DFT results

bare Cu(111) versus AlN(0001), with NH2 on three in four of the top Al atoms and NH3 on the rest, initial uptake of dimethylbis(methylcyclopentadienyl)hafnium with no inhibitor, precursor at 10 Pa by transition-state theory on rev-vdW-DF2//r2SCAN+rVV10 (no better than guessing on published processes) (remark: this method missed its lab check on sticking probabilities; first steps on ideal surfaces, not a film's selectivity; the limits are for a further step that takes 1 s or no time; this approach missed its lab check on selectivity; uptake on AlN is rough; uptake on Cu(111) may be too high) -> lower bound on the base-10 logarithm of the uptake rate on Cu(111) relative to AlN at 150 °C 13.8, lower bound on the base-10 logarithm of the uptake rate on Cu(111) relative to AlN at 250 °C 11.4, lower bound on the base-10 logarithm of the uptake rate on Cu(111) relative to AlN at 350 °C 9.9, upper limit of the common logarithm of the uptake rate on Cu(111) divided by that on AlN, 150 °C 23.3, upper limit of the common logarithm of the uptake rate on Cu(111) divided by that on AlN, 250 °C 18.8, upper limit of the common logarithm of the uptake rate on Cu(111) divided by that on AlN, 350 °C 15.7